Simulation summary

Task: estimate the r2SCAN meta-GGA result for Ti3Si5C8 (No. 160) (remark: doubtful: the cell is unstable against strain in DFT).
Answer: bulk modulus 200 GPa

Task: estimate the PBEsol+SOC result for the (0001) surface of Mn2Ga2Sn (P-3m1) (5.0 Å film).
Answer: electronic density of states near the Fermi level (within about 0.2 eV) 0.829 states/eV per atom, highest spin magnetic moment among all atomic sites 3.449 μ_B and largest orbital moment magnitude on any atom 0.030 μ_B

Q: What does PBEsol+DMFT give for a sheet of Ti2PS2 (R-3m) (1 layer)?
A: The largest local d moment surviving at long times in the paramagnet is 0.076 μ_B, the largest instantaneous d-shell moment m_inst is 1.529 μ_B and the ratio of the quasiparticle effective mass to the band mass is 1.132.

Q: What does PET-OMAD-S+D3(BJ) (machine-learned potential) give for the In4GaAs3Sb2(010) surface (No. 8) (6.6 Å film)?
A: The surface energy σ is 0.73 J m-2.